DFT results

crystal	symmetry	system	functional	remark	classical thermal barrier for electron capture from the 1D configuration-coordinate model, starting charge state -1 [eV]
monoclinic HfO2	P21/c	vacancy of Hf, net spin 1 μB at charge -1 and 0 μB at charge -2, in a metastable form at charge -1	r2SCAN meta-GGA	one charge is never the lowest (negative U); such barriers missed their lab check, and real ones can be far lower	0.98
beta-silicon nitride	-	Ir(i) defect, total magnetic moment 0 μB for q = -1 and 1 μB for q = -2	r2SCAN meta-GGA	one charge is never the lowest (negative U); such barriers missed their lab check, and real ones can be far lower	0.16